According to optB88-vdW, antiperovskite Ca₃SnO (+0.75% biaxial strain in the (111) plane) has a min. optical phonon freq. at Γ (imag. as negative) of 107.5 1/cm.
According to r2SCAN, NiPtPd₈Bi₂ [C2/m, monoclinic] (at 1.5 GPa) has a first-shell Ni bond distance (max.) of 2.837 Å and a relative change in volume ΔV/V_0 of -0.904 %.
At the r2SCAN level, NaLi₂AuI₄ [I4̄2m, tetragonal] (on the lattice of NaLi2AgI4) shows a computed band gap of 2.8 eV.
According to OFR2, RuAgGaAl [F4̄3m, cubic] has a volume of 14 Å^3/atom.